Pd substituted at the Ti position in non-crystalline Ti₃₈B₂₅N₃₇ (mean over sites) was studied in r2SCAN meta-GGA (remark: not checked against measurements; a learned potential made the glass; some hops differ from the host atom's; sites were chosen for an easy hop of the host's atom), where its binding energy to a neighbouring Ti vacancy (positive if they attract) equals -0.20 eV and its activation energy of the vacancy hop relative to Ti's own (barrier difference less binding) equals -0.11 eV. Within r2SCAN meta-GGA, Na substituted at the Ti position in non-crystalline TiB₂ (mean over sites) (remark: not checked against measurements; a learned potential made the glass; sites were chosen for an easy hop of the host's atom) is found to have a binding energy to a neighbouring Ti vacancy (positive if they attract) of 0.22 eV.